Calculated properties

r²SCAN+rVV10 gives the reaction Ru(acac)2(CO)2 → C12H13O6Ru* + H* (by C-H scission; Ru(acac)2(CO)2 = bis(acetylacetonato)dicarbonylruthenium) on bare tungsten(110) (1.48 nm² supercell) a Bader partial charge on the reacting W atom in the transition-state structure of 0.23 e, a Bader partial charge on the reacting C atom in the transition-state structure of -0.16 e and a Bader partial charge on the reacting H atom in the transition-state structure of -0.12 e.